| Compound | Symmetry | Case | Method | Remark | Result |
|---|---|---|---|---|---|
| (11-20)-oriented Ti3TaIn2C2 surface | P3m1 | d_slab = 4.7 Å | r²SCAN+SOC | - | density of states within about 0.2 eV of the Fermi level 0.668 states/eV per atom |
| La3PdGe3 | Imm2 | (100) surface, 10.6 Å film | r²SCAN+D3(BJ)-ATM | - | density of states within about 0.2 eV of the Fermi level 0.624 states/eV per atom |
| Y4Ru3Ni | - | thin (100)-oriented layer, ~7 Å slab cut parallel to {110} of the cubic parent structure, with Pd occupying the outermost Ni sites | HSE06 | - | density of states within about 0.2 eV of the Fermi level 0.648 states/eV per atom |
| Mn2ZnO6 | P-31m | (10-10) surface, 12.4 Å film | vdW-DF-cx | - | density of states within about 0.2 eV of the Fermi level 0.294 states/eV per atom; spin polarisation near the Fermi level 99.87 %; largest spin moment on one atom 2.375 μB |
| (010)-oriented Zr2Ta3Si4 surface | P2_1/c | d_slab = 6.8 Å | r²SCAN+SOC | - | density of states within about 0.2 eV of the Fermi level 0.619 states/eV per atom |
| (101)-oriented ZrAuGe2 surface | P4/nmm | d_slab = 14.4 Å | SOGGA | doubtful | density of states within about 0.2 eV of the Fermi level 0.465 states/eV per atom |
| (11-20)-oriented CaVGe3 surface | P6_3/mmc | d_slab = 9.2 Å | PBEsol | - | density of states within about 0.2 eV of the Fermi level 0.499 states/eV per atom; spin polarisation near the Fermi level 5.07 %; largest spin moment on one atom 0.811 μB |
| WIr2Ga | - | thin (110)-oriented layer, about 10 Å thick, with tin in place of the outermost gallium | r²SCAN | - | density of states within about 0.2 eV of the Fermi level 0.558 states/eV per atom |
| (110)-oriented La8PtAu2 surface | C2/m | d_slab = 10.0 Å | r²SCAN | - | density of states within about 0.2 eV of the Fermi level 1.303 states/eV per atom |
| Zr5Ru | C2/m | (100) surface, 15.4 Å film | HSE06 | - | density of states within about 0.2 eV of the Fermi level 0.944 states/eV per atom |
| Ti4MoCo3 | P4/mmm | (110) surface, 8.5 Å film | vdW-DF-C09 | - | density of states within about 0.2 eV of the Fermi level 0.849 states/eV per atom |
| MgAuZn2 | I4/mmm | - | r²SCAN+SOC | - | density of states within about 0.2 eV of the Fermi level 0.186 states/eV per atom; mean Fermi velocity 11.16 10⁵ m/s |
| (100)-oriented Y2ZrAs3 surface | I4/mmm | d_slab = 8.0 Å | HSE06 | - | density of states within about 0.2 eV of the Fermi level 0.269 states/eV per atom |
| (11-20)-oriented CaCu2Al surface | R3m | d_slab = 10.4 Å | PBEsol | - | density of states within about 0.2 eV of the Fermi level 0.567 states/eV per atom |
| (10-10)-oriented Sc6AgTe2 surface | P-62m | d_slab = 20.2 Å | rev-vdW-DF2 | - | density of states within about 0.2 eV of the Fermi level 1.281 states/eV per atom |
| (110)-oriented ordered TaW0.5Mo1.5N2 surface | P4mm | d_slab = 6.4 Å | r²SCAN+SOC | - | density of states within about 0.2 eV of the Fermi level 0.446 states/eV per atom |
| SnAs | - | thin (110)-oriented layer, about 12 Å thick, with germanium in place of the outermost tin | r²SCAN | doubtful | density of states within about 0.2 eV of the Fermi level 0.349 states/eV per atom |
| (100)-oriented YRh2Zn2 surface | P4/mbm | d_slab = 10.8 Å | LDA | - | density of states within about 0.2 eV of the Fermi level 0.488 states/eV per atom |
| (110)-oriented Sc4FeGa3 surface | P4/mmm | d_slab = 9.1 Å | PBEsol | - | density of states within about 0.2 eV of the Fermi level 0.869 states/eV per atom; spin polarisation near the Fermi level -25.56 %; largest spin moment on one atom 1.155 μB |
| (100)-oriented VSiSb surface | P4/nmm | d_slab = 8.8 Å | MVS | doubtful | density of states within about 0.2 eV of the Fermi level 0.523 states/eV per atom; spin polarisation near the Fermi level -21.20 %; largest spin moment on one atom 1.620 μB |
| (001)-oriented PtPd8 surface | I4/mmm | d_slab = 5.8 Å | PBEsol | doubtful | density of states within about 0.2 eV of the Fermi level 2.279 states/eV per atom |
| YTi2Rh2 | I4/mmm | - | TM | - | density of states within about 0.2 eV of the Fermi level 1.016 states/eV per atom |
| Ru2Pt3 | R-3m | (10-11) surface, 4.7 Å film | HSE06 | - | density of states within about 0.2 eV of the Fermi level 0.980 states/eV per atom |
| (100)-oriented CoAg3Cu2 surface | C2/m | d_slab = 12.3 Å | HSE06 | - | density of states within about 0.2 eV of the Fermi level 0.237 states/eV per atom; spin polarisation near the Fermi level -5.99 %; largest spin moment on one atom 2.010 μB |
| (110)-oriented Au3Sn2Ge2 surface | C2/m | d_slab = 11.3 Å | PBEsol | - | density of states within about 0.2 eV of the Fermi level 0.405 states/eV per atom |
| (100)-oriented BaIrSnGe surface | P4/nmm | d_slab = 4.2 Å | r²SCAN+D3(BJ) | doubtful | density of states within about 0.2 eV of the Fermi level 0.437 states/eV per atom |
| Mn2CoAl2B2 | Cmmm | - | r²SCAN+rVV10 | - | density of states within about 0.2 eV of the Fermi level 0.282 states/eV per atom; spin polarisation near the Fermi level 57.66 %; largest spin moment on one atom 0.666 μB |
| TiNbO4 | - | thin (110)-oriented layer, ~7 Å thick ({100} of the parent tetragonal lattice), outermost O replaced by S | TM | - | density of states within about 0.2 eV of the Fermi level 0.417 states/eV per atom |
| Ni2AgSi | P4/mmm | (110) surface, 7.7 Å film | LDA | - | density of states within about 0.2 eV of the Fermi level 0.473 states/eV per atom |
| (110)-oriented Sc2IrPt surface | P4/mmm | d_slab = 6.8 Å | HISS | doubtful | density of states within about 0.2 eV of the Fermi level 0.494 states/eV per atom |
| ordered Hf0.4Zr0.4Ti0.2N | I4mm | - | PBEsol | - | density of states within about 0.2 eV of the Fermi level 0.354 states/eV per atom; shear modulus (Hill average) 164.7 GPa; Young's modulus (Hill average) 412.0 GPa; elastic constant C11 485.7 GPa; elastic constant C12 234.3 GPa; elastic constant C13 118.7 GPa |
| (001)-oriented CoSn4 surface | I4_1/acd | d_slab = 11.5 Å | HSE06 | doubtful | density of states within about 0.2 eV of the Fermi level 0.439 states/eV per atom |